DFT results

| Compound | Space group | System | Theory | Result |
|---|---|---|---|---|
| Hf2Ti2VSi3 | Pm | -1.5% biaxial strain in the (010) plane | DFT (PBE) | near-Fermi-level density of states (DOS, window half-width ≈ 0.2 eV) 0.697 states/eV per atom; spin polarization ratio near the Fermi energy 1.81 %; maximum site-projected spin moment 0.449 Bohr magnetons; strain energy per atom 4.659 meV atom⁻¹; average in-plane stress (tensile positive) -3.014 GPa |
| Pd2Pt2GeSi3 | Pm | - | DFT (PBE) | near-Fermi-level density of states (DOS, window half-width ≈ 0.2 eV) 0.285 states/eV per atom |
| SiTa | I-4m2 | - | DFT (PBE) | near-Fermi-level density of states (DOS, window half-width ≈ 0.2 eV) 0.517 states/eV per atom; average Fermi velocity 6.330 10⁵ m/s |
| Re2AgGa | P4/mmm | at 2 GPa | DFT (PBE) | near-Fermi-level density of states (DOS, window half-width ≈ 0.2 eV) 0.861 states/eV per atom; average Fermi velocity 4.412 10⁵ m/s |